Computed values

According to DFT (r2SCAN), LiMg6 (R-3) has a crystal density of 1.65 g/cm³, a formation energy with respect to competing phases of 17 meV per atom, an energy of cohesion of 1.70 eV/atom and a density of states at the Fermi level of 0.36 per eV per atom.
According to DFT (r2SCAN), Sr3BiO6 (R-3) has a crystal density of 5.40 g/cm³, a formation energy with respect to competing phases of 91 meV per atom, an energy of cohesion of 4.65 eV/atom and a density of states at the Fermi level of 0.70 per eV per atom.
According to DFT (r2SCAN), HfMoN (P4/nmm) has a crystal density of 12.16 g/cm³, a formation energy with respect to competing phases of 35 meV per atom, an energy of cohesion of 6.91 eV/atom and a density of states at the Fermi level of 0.35 per eV per atom.
According to r²SCAN+rVV10, stannite CuZn2InS4 (I-42m) has a crystal density of 4.51 g/cm³, a formation energy with respect to competing phases of 5 meV per atom and an energy of cohesion of 3.59 eV/atom.
According to DFT (r2SCAN), Ga2AlTe3 (C2/m) has a crystal density of 4.66 g/cm³, a formation energy with respect to competing phases of -1 meV per atom and an energy of cohesion of 3.14 eV/atom.
At the r²SCAN+rVV10 level, Bi3VO7 (P-1) shows a crystal density of 7.95 g/cm³, a formation energy with respect to competing phases of -13 meV per atom and an energy of cohesion of 4.77 eV/atom.
At the DFT (r2SCAN) level, Y2CuAl3 (Cm) shows a crystal density of 4.40 g/cm³, a formation energy with respect to competing phases of 32 meV per atom, an energy of cohesion of 4.32 eV/atom and a density of states at the Fermi level of 0.48 per eV per atom.
According to DFT (r2SCAN), Co2Pt (Pnma) has a crystal density of 13.82 g/cm³, a formation energy with respect to competing phases of 41 meV per atom, an energy of cohesion of 5.13 eV/atom and a density of states at the Fermi level of 0.74 per eV per atom.
According to DFT (r2SCAN), TbVO3 (Pnma) has a crystal density of 7.60 g/cm³.
At the r²SCAN+rVV10 level, Bi2Se2S (Pnma) shows a crystal density of 7.47 g/cm³, a formation energy with respect to competing phases of 9 meV per atom and an energy of cohesion of 3.15 eV/atom.
According to DFT (r2SCAN), RbMoSbO6 (Ima2) has a crystal density of 4.81 g/cm³, a formation energy with respect to competing phases of -22 meV per atom and an energy of cohesion of 4.85 eV/atom.
At the DFT (r2SCAN) level, Ba2CuUO6 (I4/m) shows a crystal density of 7.51 g/cm³, a formation energy with respect to competing phases of 21 meV per atom and an energy of cohesion of 5.88 eV/atom.
At the DFT (r2SCAN) level, Tb2Os2Al (Immm) shows a crystal density of 11.71 g/cm³, a formation energy with respect to competing phases of 14 meV per atom and a density of states at the Fermi level of 0.74 per eV per atom.
According to r²SCAN+rVV10, MgIn2GeN4 (I-42m) has a crystal density of 5.87 g/cm³, a formation energy with respect to competing phases of 39 meV per atom and an energy of cohesion of 4.21 eV/atom.
According to DFT (r2SCAN), NbRu3C (Pm-3m) has a crystal density of 10.36 g/cm³, a formation energy with respect to competing phases of 207 meV per atom, an energy of cohesion of 6.63 eV/atom and a density of states at the Fermi level of 0.70 per eV per atom.
At the DFT (r2SCAN) level, ordered Ga0.75Al0.25P (P-43m) shows a crystal density of 3.67 g/cm³, a formation energy with respect to competing phases of 3 meV per atom and an energy of cohesion of 3.78 eV/atom.
According to r²SCAN+U, LiTi(HAsO4)(AsO4) (Pc) has a crystal density of 3.66 g/cm³ and a formation energy with respect to competing phases of 20 meV per atom.
According to DFT (r2SCAN), Pt3Au2 (R-3m) has a crystal density of 20.20 g/cm³, a formation energy with respect to competing phases of 37 meV per atom, an energy of cohesion of 4.71 eV/atom and a density of states at the Fermi level of 1.03 per eV per atom.
At the DFT (r2SCAN) level, Li2MnSnSe4 (I-4) shows a crystal density of 4.09 g/cm³, a formation energy with respect to competing phases of -7 meV per atom and an energy of cohesion of 3.44 eV/atom. Experimentally, Li2MnSnSe4 (orthorhombic) has a density of 4.126 g/cm³ (X-ray density).
At the DFT (r2SCAN) level, Au (Fm-3m) shows a crystal density of 18.65 g/cm³, a formation energy with respect to competing phases of 2 meV per atom, an energy of cohesion of 3.42 eV/atom and a density of states at the Fermi level of 0.27 per eV per atom. Experimentally, it has a density of 19.32 g/cm³ (ccp, 293 K) and a cohesive energy of 3.81 eV per atom (fcc).
At the r²SCAN+rVV10 level, 2H-LiNbSe2 shows a crystal density of 5.96 g/cm³, a formation energy with respect to competing phases of -33 meV per atom and an energy of cohesion of 4.70 eV/atom.
At the DFT (r2SCAN) level, Sc2In2N (R-3m) shows a crystal density of 5.83 g/cm³, a formation energy with respect to competing phases of 105 meV per atom, an energy of cohesion of 4.58 eV/atom and a density of states at the Fermi level of 0.57 per eV per atom.
At the DFT (r2SCAN) level, ordered Hf0.5Zr0.5Ru (Fm-3m) shows a crystal density of 11.47 g/cm³, a formation energy with respect to competing phases of 2 meV per atom and a density of states at the Fermi level of 0.19 per eV per atom.
At the r²SCAN+rVV10 level, DyMg3 (Fm-3m) shows a crystal density of 4.07 g/cm³, a formation energy with respect to competing phases of -21 meV per atom and a density of states at the Fermi level of 0.45 per eV per atom.
According to DFT (r2SCAN), Pt3GaB (R32) has a crystal density of 15.08 g/cm³, a formation energy with respect to competing phases of 10 meV per atom, an energy of cohesion of 5.66 eV/atom and a density of states at the Fermi level of 0.23 per eV per atom.
According to DFT (r2SCAN), SrGa2Te4 (Cccm) has a crystal density of 5.17 g/cm³, a formation energy with respect to competing phases of -20 meV per atom and an energy of cohesion of 3.25 eV/atom.
According to DFT (r2SCAN), BaNiIn2 (Cmcm) has a crystal density of 6.82 g/cm³, a formation energy with respect to competing phases of 93 meV per atom, an energy of cohesion of 3.27 eV/atom and a density of states at the Fermi level of 0.53 per eV per atom.
At the DFT (r2SCAN) level, Hf4PdC3 (R-3m) shows a crystal density of 12.60 g/cm³, a formation energy with respect to competing phases of 57 meV per atom, an energy of cohesion of 7.54 eV/atom and a density of states at the Fermi level of 0.37 per eV per atom.
According to DFT (r2SCAN), Co2Mn3O8 (Pmn21) has a crystal density of 5.29 g/cm³, a formation energy with respect to competing phases of -7 meV per atom and an energy of cohesion of 5.03 eV/atom. In experiments on Co2Mn3O8 (Pmn21), the density is 5.13 g/cm³ (orthorhombic).
According to DFT (r2SCAN), G-phase Hf6Co16Si7 has a crystal density of 10.20 g/cm³, a formation energy with respect to competing phases of -65 meV per atom, an energy of cohesion of 5.66 eV/atom and a density of states at the Fermi level of 0.39 per eV per atom.
At the DFT (r2SCAN) level, CaCd2 (Imma) shows a crystal density of 5.61 g/cm³, a formation energy with respect to competing phases of -40 meV per atom and a density of states at the Fermi level of 0.56 per eV per atom.
At the r²SCAN+U level, CaNi2(O2)(PO4)2 (C2/m) shows a crystal density of 3.76 g/cm³, a formation energy with respect to competing phases of 71 meV per atom and a density of states at the Fermi level of 0.18 per eV per atom.